marcasite FeS2 (Pnnm), (010) surface, 13.5 Å film; DFT (PBEsol) (remark: doubtful: it includes the strain energy of another functional's geometry); surface energy 1.50 J/m²
TaNbAsP (Pc), (010) surface, 9.6 Å film; DFT (PBE); surface energy 1.87 J/m²
TiMoN2 (P-3m1), (10-10) surface, 7.3 Å film; DFT-LDA; surface energy 2.52 J/m²
iridium(IV) oxide (IrO2) (P4_2/mnm), (110) surface, 12.8 Å film; RPBE (remark: doubtful: it includes the strain energy of another functional's geometry); surface energy 1.27 J/m²
FeVSi2 (P2_1), (100) surface, 13.7 Å film; DFT (PBEsol) (remark: doubtful); surface energy 2.63 J/m²
B1 lead monosulfide, (110) surface, 18.8 Å film; r2SCAN+rVV10; surface energy 0.59 J/m²
cobalt monoaluminide (CoAl) (R-3m), (11-20) surface, 5.4 Å film; DFT (PBEsol) (remark: doubtful: it includes the strain energy of another functional's geometry); surface energy 2.06 J/m²
hafnium(IV) oxide (HfO2) (P4_2/nmc), (100) surface, 5.3 Å film; SevenNet-l3i5+D3(BJ) (machine-learned potential); surface energy 2.05 J/m²